Compound, System, Functional, Remark, Result
"transfer of one iodine atom from CH3CH2I* to the surface, leaving C2H5*, on Ir(111) initially covered with 1.9 EtCp groups/nm²", simulation cell of 1.61 nm² in the surface plane, harmonic transition-state theory on r2SCAN+rVV10//rev-vdW-DF2, the same calculation in rev-vdW-DF2 missed its lab check on clean surfaces' barriers; further bonds break past the saddle, "log₁₀ of the forward rate constant k_f (s⁻¹) at 200 °C 10.4; log₁₀ of the forward rate constant k_f (s⁻¹) at 300 °C 10.8; log₁₀ of the forward rate constant k_f (s⁻¹) at 400 °C 11.1; log10 of the site-normalized backward rate constant in s⁻¹ at unit coverages, 300 °C -1.9"
elementary step *HCOOH → *COOH + *H on Rh(211) in the presence of 1.7 adsorbed MeCp per nm², simulation cell of 1.78 nm² in the surface plane, harmonic transition-state theory on rev-vdW-DF2, "this method missed its lab check on clean surfaces' barriers; the layer has a lower arrangement that the search missed; no saddle, as the path falls straight to the products", "log₁₀ of the forward rate constant k_f (s⁻¹) at 200 °C 12.5; log₁₀ of the forward rate constant k_f (s⁻¹) at 300 °C 12.4; log₁₀ of the forward rate constant k_f (s⁻¹) at 400 °C 12.4; log10 of the site-normalized backward rate constant in s⁻¹ at unit coverages, 300 °C 5.5"
dissociation of adsorbed Ru(tmm)(CO)3 into adsorbed Ru(CO)3 and adsorbed tmm on Ru(10-15) bearing 11.8 H atoms per nm², "1.69 nm² cell, tmm: trimethylenemethane", harmonic transition-state theory on rev-vdW-DF2, "this method missed its lab check on clean surfaces' barriers; a ligand is bound by another atom than usual; may be too fast, as any rise to the separated fragments isn't counted", log₁₀ of the forward rate constant k_f (s⁻¹) at 200 °C 5.4; log₁₀ of the forward rate constant k_f (s⁻¹) at 300 °C 6.9; log₁₀ of the forward rate constant k_f (s⁻¹) at 400 °C 7.9
"transfer of one hydrogen atom from (CH3)3CNH2* to the surface, leaving CH3C(CH2)(CH3)NH2*, on Mo(110) initially covered with 2.3 EtCp groups/nm²", simulation cell of 1.75 nm² in the surface plane, harmonic transition-state theory on RPBE//rev-vdW-DF2, "may be too fast, as any rise to the separated fragments isn't counted; the reactant is unbound in this method, so this means little", log₁₀ of the forward rate constant k_f (s⁻¹) at 200 °C 1.4; log₁₀ of the forward rate constant k_f (s⁻¹) at 300 °C 3.3; log₁₀ of the forward rate constant k_f (s⁻¹) at 400 °C 4.7